[r²SCAN] Al3 Sb1 Te6 in P-31c: theoretical density = 3.64 g cm⁻³, E_compound − E_competing phases = 12 meV atom⁻¹, energy of cohesion = 3.14 eV/atom
[r²SCAN+rVV10] K1 La3 Pd2 Te3 in P-3m1: theoretical density = 6.08 g cm⁻³, E_compound − E_competing phases = 52 meV atom⁻¹, energy of cohesion = 4.75 eV/atom, N(EF) = 0.26 per eV per atom
[r²SCAN] Al6 Ir3 Ni4 Ta2 in R-3m, no spin: theoretical density = 10.47 g cm⁻³, energy of cohesion = 5.82 eV/atom, N(EF) = 0.352 per eV per atom
[r²SCAN] Hf2 N2 Po1 in P42/nmc: theoretical density = 9.96 g cm⁻³, E_compound − E_competing phases = 14 meV atom⁻¹, energy of cohesion = 6.42 eV/atom
[r²SCAN] In2 N2 Zr3 in R-3m: theoretical density = 7.45 g cm⁻³, E_compound − E_competing phases = 102 meV atom⁻¹, energy of cohesion = 5.67 eV/atom, N(EF) = 0.63 per eV per atom
[r²SCANh] Mg6NiFeO8 in I4/mmm: theoretical density = 4.34 g cm⁻³, E_compound − E_competing phases = 22 meV atom⁻¹
[r²SCAN] CaB4O7 in Pnma: theoretical density = 3.35 g cm⁻³, E_compound − E_competing phases = 17 meV atom⁻¹, energy of cohesion = 6.68 eV/atom
[r²SCAN+rVV10] Hf1 Lu2 S6 Sn1 in C2/m: theoretical density = 5.63 g cm⁻³, E_compound − E_competing phases = 44 meV atom⁻¹, energy of cohesion = 5.55 eV/atom
[r²SCAN] Bi1 Ga1 O4 in P2/c, no spin: theoretical density = 8.28 g cm⁻³, energy of cohesion = 4.11 eV/atom
[r²SCAN+rVV10] As2 Mg1 Se2 Sr3 Zn1 in R3m: theoretical density = 4.61 g cm⁻³, E_compound − E_competing phases = 4 meV atom⁻¹, energy of cohesion = 3.92 eV/atom
[r²SCAN] Hf5 N4 Sn2 in P63/mmc: theoretical density = 12.16 g cm⁻³, energy of cohesion = 6.62 eV/atom, N(EF) = 0.343 per eV per atom
[r²SCAN] Nd1 O3 Tl1 in Ibca: theoretical density = 8.13 g cm⁻³, E_compound − E_competing phases = 93 meV atom⁻¹
[r²SCAN+D4] Th2HfTe6 in R-3: theoretical density = 6.92 g cm⁻³, E_compound − E_competing phases = 64 meV atom⁻¹
[r²SCAN] Mg3 Mo6 O16 Rb2 in P-3m1: theoretical density = 5.24 g cm⁻³, E_compound − E_competing phases = 74 meV atom⁻¹, energy of cohesion = 5.45 eV/atom
[r²SCAN+U+rVV10] Cr2 Mn1 O8 in P-3: theoretical density = 3.36 g cm⁻³, E_compound − E_competing phases = 99 meV atom⁻¹
[r²SCAN+rVV10] Ba2HfO4 in I4/mmm: theoretical density = 7.42 g cm⁻³, E_compound − E_competing phases = -9 meV atom⁻¹, energy of cohesion = 6.71 eV/atom